r²SCAN gives a (001) slab of triclinic SrCa$_3$Rh (space group P$\bar{1}$) (14.1-Å-thick slab) an average nearest-neighbor distance of 2.799 Å, a film thickness (nucleus to nucleus) of 13.59 Å and a shortest interatomic distance of 2.629 Å.